{"compound": "SnGeBi2Sb2Te8", "system": "2D sheet", "method": "PBE", "remark": "doubtful", "ionization energy [eV]": 4.86}
{"compound": "rock-salt CaSe (110)", "space_group": "Fm-3m", "system": "film thickness 12.5 Å", "method": "r2SCAN", "ionization energy [eV]": 4.59}